Calculations on copper metasilicate in Pmma with rev-vdW-DF2+U (remark: not the ground state) yield a net moment of 0.2 μB/atom. With r2SCAN, we obtain for EuPd2Pt2Ag in Imm2 a net moment of 1.1 μB/atom.